Calculated properties

DFT-r2SCAN run on Pb4CdSe2Te3 [R3m], on the lattice of Hg4CdSe2Te3 finished: reciprocal of the direction-averaged inverse hole effective mass = 0.604 mₑ
r²SCAN+D3(BJ) run on C5H3Cl2HgI2N [C2/c] finished: reciprocal of the direction-averaged inverse hole effective mass = 1.124 mₑ